Calculated properties

Li4SO [P4/mmm, no. 123] by SevenNet-l3i5 (machine-learned potential) (remark: doubtful: the cell and its end members may not have kept one structure) -> mixing energy relative to Li2S and Li2O in the Fm-3m structure 130.5 meV/atom